Computed values

PET-OMat-S (machine-learned potential) predicts that Sc2AgSn [Fm-3m] has a formation energy of -0.48 eV per atom.

DFT (LDA) gives HgCd2S2Se [Imm2] (remark: without LO-TO splitting) a highest zone-center phonon of 282 cm⁻¹.

DFT-r2SCAN predicts that Ag2Ga3 [P-3m1] (remark: without LO-TO splitting) has a highest zone-center phonon of 166 cm⁻¹.

PET-OMat-S (machine-learned potential) predicts that Ta5Al [Cmmm] has a volume of 17.9 Å³ per atom.

HSEsol predicts that CuAl4InO8 [R3m] (keeping the CuAl4GaO8 lattice) has a computed smallest direct gap of 2.491 eV.

DFT-PBEsol gives CaMg2Au2 [I4/mmm] a volume of 21.9 Å³ per atom.

PET-OMAD-S (machine-learned potential) gives ZnBr3 [C2] a formation energy of -0.79 eV per atom.

MACE-MPA-0 (machine-learned potential) gives BaZnGe [P63/mmc] (+0.8% (0001) biaxial strain) an energy relative to the unstrained cell of 1.014 meV/atom and a mean in-plane stress, positive in tension of 0.702 GPa.

rev-vdW-DF2 gives ScAsS2 [P1] a hole mass (harmonic mean over directions) of 0.911 m_e.

DFT-HSE06 predicts that VPt2Al [Fm-3m] (remark: without LO-TO splitting) has a highest zone-center phonon of 267 cm⁻¹.

DFT-PBEsol gives LaTi2Si4 [I4/mmm] a volume of 16.7 Å³ per atom.

DFT-PBEsol predicts that Ba2SeTe [R-3m] has a volume of 38.3 Å³ per atom.

DFT-PBEsol gives PbSnSSe [P2/m] (+1.6% (010) biaxial strain) (remark: without LO-TO splitting) a highest zone-center phonon of 202 cm⁻¹.

PET-OMat-S (machine-learned potential) predicts that MgTaN2 [P4/mmm] has a volume of 10.3 Å³ per atom.

MS2 predicts that CdIn5 [P4/mmm] has a density of states within about 0.2 eV of the Fermi level of 0.458 states/eV per atom.

Stillinger-Weber (force field) gives ordered Hg0.6Zn0.4Te [I-4m2] (uniaxial strain ∥ [001]: +1.2%) a volume of 31.6 Å³ per atom.